DFT results

r2SCAN meta-GGA predicts that TiSiO4 (space group F-43m) has a dominant Raman peak position (shifts > 50 cm⁻¹) of 1094 cm^-1, a dS/dΩ of the strongest Raman line with ω > 50 cm⁻¹ of 47.5 10⁻⁹ per cm and steradian, a total Raman scattering efficiency above 50 cm⁻¹ (excluding LO modes) of 143.3 10⁻⁹ per cm and steradian, an integrated intensity of the strongest Raman peak relative to the total above 50 cm⁻¹ (LO modes excluded) of 33 % and an ω_max(Γ) without LO-TO splitting of 1094 cm^-1.
vdW-DF-cx predicts that LiSmS2 (space group P63mc) has a dominant Raman peak position (shifts > 50 cm⁻¹) of 271 cm^-1 and an ω_max(Γ) without LO-TO splitting of 380 cm^-1.
r2SCAN+rVV10 gives Li2Ti2WOF14 (space group I41/a) (remark: with a line 91% as strong at 629 cm⁻¹) a dominant Raman peak position (shifts > 50 cm⁻¹) of 995 cm^-1.
r2SCAN meta-GGA predicts that CuPN2 (space group I-42d) has a dominant Raman peak position (shifts > 50 cm⁻¹) of 606 cm^-1, a dS/dΩ of the strongest Raman line with ω > 50 cm⁻¹ of 1079.1 10⁻⁹ per cm and steradian, a total Raman scattering efficiency above 50 cm⁻¹ (excluding LO modes) of 1511.1 10⁻⁹ per cm and steradian, an integrated intensity of the strongest Raman peak relative to the total above 50 cm⁻¹ (LO modes excluded) of 71 % and an ω_max(Γ) without LO-TO splitting of 1015 cm^-1.
r2SCAN meta-GGA gives Li2MoO4 (space group I-42d) a dominant Raman peak position (shifts > 50 cm⁻¹) of 915 cm^-1, a dS/dΩ of the strongest Raman line with ω > 50 cm⁻¹ of 147.3 10⁻⁹ per cm and steradian, a total Raman scattering efficiency above 50 cm⁻¹ (excluding LO modes) of 395.7 10⁻⁹ per cm and steradian, an integrated intensity of the strongest Raman peak relative to the total above 50 cm⁻¹ (LO modes excluded) of 37 % and an ω_max(Γ) without LO-TO splitting of 915 cm^-1.
r2SCAN meta-GGA predicts that KTcCuH9 (space group Amm2) has a dominant Raman peak position (shifts > 50 cm⁻¹) of 1153 cm^-1, a dS/dΩ of the strongest Raman line with ω > 50 cm⁻¹ of 3014.4 10⁻⁹ per cm and steradian, a total Raman scattering efficiency above 50 cm⁻¹ (excluding LO modes) of 5761.7 10⁻⁹ per cm and steradian, an integrated intensity of the strongest Raman peak relative to the total above 50 cm⁻¹ (LO modes excluded) of 52 % and an ω_max(Γ) without LO-TO splitting of 1993 cm^-1.